First-principles data

Au2CuAgGe8P8 [P2] by DFT-LDA (remark: doubtful: it includes the strain energy of another functional's geometry) -> enthalpy of mixing ΔH_mix from the P2/c end members AuAgGe4P4 and AuCuGe4P4 0.809 meV per atom